Calculated properties

With r²SCAN, we obtain for Pd on Y's site in amorphous Y2O3 (mean over sites, Fermi level at the valence band's top, against fcc Pd and hcp Y) (remark: the same calculation in HSE06 failed its lab check; a learned potential made the glass) an E_f (q = +1) of 7.60 eV, an E_f (q = 0) of 8.54 eV, an E_f (q = -1) of 9.64 eV, an E_f (q = -2) of 12.21 eV and an E_f (q = -3) of 14.71 eV. Calculations on interstitial N in amorphous SiO2 (mean over sites, Fermi level at the valence band's top, against N2 molecules) with r²SCAN (remark: the same calculation in HSE06 failed its lab check; a learned potential made the glass) yield an E_f (q = +1) of 2.74 eV, an E_f (q = 0) of 4.07 eV, an E_f (q = -1) of 7.91 eV and an E_f (q = -2) of 12.78 eV.